VTaO4 in P21/c, (010) surface, 9.4 Å film / MACE-MPA-0 (machine-learned potential) / surface energy γ: 1.05 J/m2
Ag3Zn3Ga2 in C2/m, (010) surface, 6.8 Å film / r²SCAN / surface energy γ: 0.86 J/m2
Ti4IrRh(101) slab in P4/mmm, #123, film 11.6 angstroms in thickness / rev-vdW-DF2 (remark: doubtful: it includes the strain energy of another functional's geometry) / surface energy γ: 2.63 J/m2
Ru4FeIr4(100) slab in I4/mmm, #139, film 8.0 angstroms in thickness / PBEsol / surface energy γ: 3.43 J/m2
PBr5 in Pbcm, (001) surface, 8.4 Å film / WC (remark: doubtful: it includes the strain energy of another functional's geometry) / surface energy γ: 0.11 J/m2
Ga3P2As(010) slab in Cc, #9, film 5.8 angstroms in thickness / r²SCAN / surface energy γ: 0.87 J/m2
high-pressure orthorhombic FeP4(001) slab, film 10.9 angstroms in thickness / LDA (remark: doubtful: it includes the strain energy of another functional's geometry) / surface energy γ: 1.44 J/m2
Nb2Ru3Al(110) slab in P4/mmm, #123, film 8.7 angstroms in thickness / optB86b-vdW (remark: doubtful: it includes the strain energy of another functional's geometry) / surface energy γ: 2.36 J/m2